First-principles data

Crystal & Symmetry & Case & Method & Remark & Result \\
\hline
dissociation of adsorbed CH3C(CH2)CH2 into adsorbed trimethylenemethane and H on Mo(111) & - & tmm: trimethylenemethane & optB88-vdW//rev-vdW-DF2 & not checked against measurements & reaction energy (each species adsorbed separately) -0.43 eV \\
monoclinic InGaZnO4 & P2/m & Rh substitutional on Ga (RhGa), Ga and Zn ordered in rows, charge +1, spin 1/2, about Cs symmetry, nucleus: Rh with 5 O at 1.86 to 2.05 Å, part of the defect and with the most spin & DD-PBE0 on HSE06 geometries & transition-metal guests' couplings missed their lab check; the orbital term is left out, and may be large & isotropic ¹⁰³Rh hyperfine coupling a 49.9 MHz; axial ¹⁰³Rh hyperfine coupling b (A∥ = a + 2b) 24.7 MHz \\
In DB (neighbors: 2 As, 1 O) near the HfO2/InAs(001) interface (In-terminated InAs) & - & 0.3 Å into the InAs from interface 1, the upper cation-terminated (001) face of InAs against HfO2, total charge +1, reaction: In-H + H in a bond of the channel → bare In + H2 & HISS & one path at one site in one model; the bonds that change differ from those named; not checked against measurements & energy of the initial state relative to the neutral dangling bond alone, H2 in the gas and a hole at the valence edge of InAs -1.10 eV; energy of the transition state relative to the neutral dangling bond alone, H2 in the gas and a hole at the valence edge of InAs -0.17 eV; energy of the final state relative to the neutral dangling bond alone, H2 in the gas and a hole at the valence edge of InAs -1.08 eV \\
SiO2 (amorphous, dried, strained and exposed Si, free OH: 1.4/nm²) & - & Si atom (bonded to 3 C and N) of intact adsorbed trimethyl(pyrrolidino)silane, adsorption density 0.69 nm⁻² & r2SCAN on r2SCAN+rVV10 geometries & one small patch, and a learned potential made the glass; the surface is metastable, as it has a lower form & Bader charge of Si (ground state) 2.82 e; Bader charge of Si (with the core hole, counting its charge) 1.97 e; adsorbate's gain of Bader electrons with the core hole (which overstates the charge transfer) 0.09 \\
step in which adsorbed CCCHCHCHCHCHO and adsorbed O react to give adsorbed CCCHCHCHCHCO and adsorbed OH on Cu(111) & - & - & harmonic transition-state theory on rev-vdW-DF2 & this method missed its lab check on barriers & log10 of the forward rate constant in s⁻¹ (200 °C, per site at unit coverages) 1.8; log10 of the forward rate constant in s⁻¹ (300 °C, per site at unit coverages) 3.9; log10 of the forward rate constant in s⁻¹ (400 °C, per site at unit coverages) 5.3; log10 of the backward rate constant in s⁻¹ (300 °C, per site at unit coverages) 2.8 \\
alpha-Al2O3 & R-3c & Ge-H pair (Ge_{Al}–H_{i}), charge -1, spin 1/2, about C3 symmetry, nucleus: O with 3 Al at 1.83 to 1.91 Å and 1 Ge at 1.95 Å, 1.95 Å from the atom with the most spin, mean of 3 alike & HSE06 hybrid DFT & - & net p spin on the atom (in its PAW sphere) 0.051 electrons \\
the gas-phase reaction Al(CH3O)I2 → AlI2 + CH3O & - & - & CCSD(T)//PBE0-D3(BJ) & not checked against measurements & reaction enthalpy at 298 K 463.3 kJ/mol \\
orthorhombic ZrSi2 & Cmcm & off-center substitutional O at the Si site, Wyckoff 4c site of Si, shortest interatomic distance 2.60 Å (to Si) & RPBE & not checked against measurements & formation energy relative to that of O's most stable site (extreme Zr-rich limit, where a native defect costs no energy) 0.76 eV; formation energy relative to that of O's most stable site (extreme Si-rich limit, where a native defect costs no energy) 1.71 eV; formation energy relative to that of O's most stable site (chemical potentials midway between their two extremes) 0.76 eV \\
stack of MoSe2, MoSe2 and WSe2 (bottom to top) in AbA BcB CaC stacking & - & stacking listed bottom to top, anions in uppercase, layers strained to a common in-plane lattice constant & optB86b-vdW & not checked against measurements & lattice constant 3.293 Å; interlayer binding energy (per interface) 24.89 meV/Å²; electrostatic potential step (vacuum above minus below) -63.7 mV; out-of-plane 2D polarization (positive upward) -0.564 pC/m \\
N_O in amorphous In-Ga-Zn-O (In:Ga:Zn = 10:1:1) & - & O site originally coordinated by Zn (1.97 Å), two In (2.13 and 2.21 Å) and Ga (2.15 Å) & HISS & a learned potential made the glass; not checked against measurements, and a related check on crystals missed; one site in one model & reaction energy of filling the O vacancy (negative if favourable) (from ½N2, charge +2 when empty and -1 when filled, Fermi level at the conduction band minimum) 1.03 eV \\
gas-phase DEA reaction TaClBr + e⁻ → TaCl⁻ + Br & - & - & ωB97M-V//ωB97X-D3(BJ) & not checked against measurements; includes a large, rough spin-orbit shift; a ground state's spin is unsure & thermochemical threshold energy at 0 K 3.03 eV \\
coincidence interface of RuAl(110) with Ti(0001) & - & 10:18 surface cells in registry, relative rotation 5.3°, titanium strained by -2.2% and -4.2% & DFT (PBEsol) & the same calculation in r2SCAN missed its lab check; an idealized interface; the partner is strained, as a thick film wouldn't be; its electronic or magnetic state is unsure & work of adhesion 5.01 J/m² \\